Calculated properties

Formula, Space group, Functional, Remark, Result
Mo4W3, Fmm2, PBEsol+DMFT, -, largest lasting moment of a d shell in the paramagnet 0.109 μB; largest instantaneous moment of a d shell 1.751 μB; mass enhancement of the quasiparticles 1.065
MgSr2BaTe4, P2/m, PBEsol, without LO-TO splitting, highest zone-center phonon 172 cm-1